r2SCAN+rVV10 run on AgFeCl3 (Cc) finished: formation energy from the elements = -0.93 eV atom⁻¹